{"compound": "hexagonal La2O3", "space_group": "P-3m1", "system": "Hf on La's site next to a vacancy of La, charge -1, spin 1/2, about C1 symmetry, nucleus: La with 7 O at 2.36 to 2.86 Å, 2.86 Å from the atom with the most spin", "method": "HSE06", "remark": "this charge is never the stable one; not fully relaxed; the isotropic part lacks core polarization", "eigenvalue of the ¹³⁹La hyperfine interaction tensor with the smallest absolute value [MHz]": -20.4, "intermediate-magnitude principal value of the ¹³⁹La hyperfine tensor [MHz]": -22.1, "largest-magnitude principal value of the ¹³⁹La hyperfine tensor [MHz]": -26.5}